Computed values

According to PBEsol, In3AsS3 [P21/m] has a lowest zone-center optical phonon frequency (negative if imaginary) of 34.43 cm^-1.